First-principles data

compound & space group & method & result \\
\hline
triclinic C14H21N3OS & P-1 & r2SCAN+rVV10 shifted to the HSE06 gap & refractive index at 589 nm at 21° to the c axis 1.65; index of refraction at 30° to the a-axis for a wavelength of 589 nm 1.78; refractive index for 589 nm light polarised at an angle of 35° to the b-axis 1.80 \\
Gd10S19 & P42/n & r2SCAN shifted to the HSE06 gap & RI at 589 nm (polarization ⊥ c) 3.40; refractive index at 589 nm for light polarized along c 2.92 \\
triclinic SrPuO8Se2 & P-1 & r2SCAN shifted to the HSE06 gap & refractive index at 589 nm at 25° to the c axis 1.89; index of refraction at 22° to the a-axis for a wavelength of 589 nm 1.95; refractive index for 589 nm light polarised at an angle of 18° to the b-axis 2.01 \\
orthorhombic Cu2CsCl3 & Cmcm & r2SCAN+rVV10 shifted to the HSE06 gap & RI at 589 nm (along a) 1.84; refractive index n_b at 589 nm 1.82; refractive index at 589 nm for light polarized along c 1.87 \\
monoclinic MgPbSi2O6 & C2/c & r2SCAN shifted to the HSE06 gap & index of refraction at 23° to the a-axis for a wavelength of 589 nm 1.84; refractive index n_b at 589 nm 1.86; refractive index at 589 nm at 38° to the c axis 1.90 \\
SnMo(PO4)2 & C2/m & r2SCAN+U shifted to the HSE06 gap & refractive index n_b at 589 nm 1.97; refractive index at 589 nm at 25° to the c axis 2.04; index of refraction at 27° to the a-axis for a wavelength of 589 nm 2.16 \\
CaCuN & P42/mmc & r2SCAN shifted to the HSE06 gap & RI at 589 nm (polarization ⊥ c) 3.37; refractive index at 589 nm for light polarized along c 2.86 \\
monoclinic ZrRb2Cl2F4 & C2/m & r2SCAN shifted to the HSE06 gap & refractive index at 589 nm at 24° to the c axis 1.54; refractive index n_b at 589 nm 1.56; index of refraction at 20° to the a-axis for a wavelength of 589 nm 1.63 \\
BaSbO2F & Cmcm & r2SCAN shifted to the HSE06 gap & RI at 589 nm (along a) 1.89; refractive index n_b at 589 nm 1.85; refractive index at 589 nm for light polarized along c 1.95 \\
triclinic ScPSe4 & P-1 & r2SCAN+rVV10 shifted to the HSE06 gap & refractive index at 589 nm at 28° to the c axis 2.76; refractive index for 589 nm light polarised at an angle of 23° to the b-axis 3.02; refractive index at 589 nm nearly normal to the bc plane 3.27 \\
orthorhombic Pd3Ta2Se8 & Pbam & r2SCAN shifted to the HSE06 gap & RI at 589 nm (along a) 4.05; refractive index n_b at 589 nm 3.48; refractive index at 589 nm for light polarized along c 4.33 \\
tetragonal BaGeAs2 & I-42d & r2SCAN+rVV10 shifted to the HSE06 gap & RI at 589 nm (polarization ⊥ c) 4.32; refractive index at 589 nm for light polarized along c 3.64 \\
monoclinic TiScRbBr6 & C2/c & r2SCAN+U+rVV10 shifted to the HSE06 gap & refractive index at 589 nm for light polarized along c 1.85; RI at 589 nm (along a) 1.96; refractive index n_b at 589 nm 1.98 \\
monoclinic GaMnTeO6 & C2/c & r2SCAN+U shifted to the HSE06 gap & refractive index n_b at 589 nm 2.28; index of refraction at 28° to the a-axis for a wavelength of 589 nm 2.29; refractive index at 589 nm at 27° to the c axis 2.34 \\
tetragonal AmRb3F8 & I4/mmm & r2SCAN shifted to the HSE06 gap & RI at 589 nm (polarization ⊥ c) 1.61; refractive index at 589 nm for light polarized along c 1.64 \\
triclinic C12H15Cl2CoN4O & P-1 & r2SCAN+rVV10 shifted to the HSE06 gap & refractive index at 589 nm at 22° to the c axis 1.75; refractive index for 589 nm light polarised at an angle of 38° to the b-axis 1.92; index of refraction at 30° to the a-axis for a wavelength of 589 nm 1.94 \\
triclinic CrCsSe3 & P-1 & r2SCAN+rVV10 shifted to the HSE06 gap & refractive index at 589 nm at 23° to the c axis 2.11; index of refraction at 42° to the a-axis for a wavelength of 589 nm 2.75; refractive index n for 589 nm light polarised nearly perpendicular to (010) 3.07 \\
NdMnO4 & I41/amd & r2SCAN+U shifted to the HSE06 gap & RI at 589 nm (polarization ⊥ c) 2.07; refractive index at 589 nm for light polarized along c 2.27 \\
C9H4MnN2O4 & P21/c & r2SCAN+rVV10 shifted to the HSE06 gap & refractive index at 589 nm at 12° to the c axis 1.71; refractive index n_b at 589 nm 1.84; index of refraction at 45° to the a-axis for a wavelength of 589 nm 2.09 \\
monoclinic HfSc2Rb2S6 & C2/m & r2SCAN+rVV10 shifted to the HSE06 gap & RI (λ = 589 nm, ⊥ ab plane) 2.27; RI at 589 nm (along a) 2.52; refractive index n_b at 589 nm 2.52 \\
monoclinic PaLi2K2Te4 & C2/m & r2SCAN+rVV10 shifted to the HSE06 gap & refractive index at 589 nm at 10° to the c axis 2.37; refractive index at 589 nm nearly normal to the bc plane 2.45; refractive index n_b at 589 nm 2.48 \\
orthorhombic Hf2LaLiN4 & Cmcm & r2SCAN shifted to the HSE06 gap & RI at 589 nm (along a) 3.74; refractive index n_b at 589 nm 3.11; refractive index at 589 nm for light polarized along c 2.93 \\
monoclinic V2NbCsO8 & P21/m & r2SCAN shifted to the HSE06 gap & index of refraction at 42° to the a-axis for a wavelength of 589 nm 2.05; refractive index n_b at 589 nm 2.08; refractive index at 589 nm at 26° to the c axis 2.11 \\
monoclinic ZnAgAsS3 & Cc & r2SCAN shifted to the HSE06 gap & index of refraction at 48° to the a-axis for a wavelength of 589 nm 2.73; refractive index n_b at 589 nm 2.92; refractive index at 589 nm at 23° to the c axis 2.99 \\
CeBr3Cl & Imma & r2SCAN+rVV10 shifted to the HSE06 gap & RI at 589 nm (along a) 2.37; refractive index n_b at 589 nm 2.64; refractive index at 589 nm for light polarized along c 2.15 \\
FrY2F7 & Cmmm & r2SCAN shifted to the HSE06 gap & RI at 589 nm (along a) 1.51; refractive index n_b at 589 nm 1.51; refractive index at 589 nm for light polarized along c 1.50 \\
monoclinic PuLa2Li3Se6 & C2/m & r2SCAN+rVV10 shifted to the HSE06 gap & refractive index at 589 nm nearly normal to the ab plane 2.40; refractive index n_b at 589 nm 2.54; index of refraction at 5° to the a-axis for a wavelength of 589 nm 2.55 \\
SrCuCrTe3 & P21/m & r2SCAN+rVV10 shifted to the HSE06 gap & refractive index at 589 nm at 16° to the c axis 3.31; refractive index n_b at 589 nm 3.69; index of refraction at 30° to the a-axis for a wavelength of 589 nm 3.89 \\
2H-WTe2 & P63/mmc & r2SCAN shifted to the HSE06 gap + SOC & RI at 589 nm (polarization ⊥ c) 4.44; refractive index at 589 nm for light polarized along c 3.80 \\
triclinic C14H15N3O3 & P-1 & r2SCAN+rVV10 shifted to the HSE06 gap & refractive index for 589 nm light polarised at an angle of 40° to the b-axis 1.54; refractive index at 589 nm at 36° to the c axis 1.95; index of refraction at 35° to the a-axis for a wavelength of 589 nm 2.28 \\
wurtz-stannite MgCu2SiSe4 & - & r2SCAN shifted to the HSE06 gap & RI at 589 nm (along a) 2.76; refractive index n_b at 589 nm 2.82; refractive index at 589 nm for light polarized along c 2.82 \\
orthorhombic TaInZn2N4 & Pmn21 & r2SCAN shifted to the HSE06 gap & RI at 589 nm (along a) 2.48; refractive index n_b at 589 nm 2.46; refractive index at 589 nm for light polarized along c 2.53 \\